Calculated properties

Compound  System  Method  Harmonic wavenumber of the highest-frequency mode [1/cm]
aqueous [NbOBr(OH)2(H2O)2] complex  distorted octahedral structure, 2S + 1 = 1  B3LYP-D4/C-PCM with no outer waters  3827
aqueous [Cu(C3H4N2)2(OH)(H2O)2]⁺  square pyramidal, doublet, ligand bound by 2 ring N, protonated at ring N ×2; ligand, in any protonation state: pyrazole  B3LYP-D4/C-PCM with no outer waters  3843
aqueous [MoO(C2H3O2)(OH)2(H2O)2] complex  distorted octahedral, doublet, ligand bound by 1 carboxyl O; ligand, in any protonation state: acetate  B3LYP-D4/C-PCM with no outer waters  3831
aqueous [WO(C2H3O2)(OH)2(H2O)2] complex  distorted octahedral, doublet, ligand bound by 1 carboxyl O; ligand, in any protonation state: acetate  B3LYP-D4/C-PCM with no outer waters  3820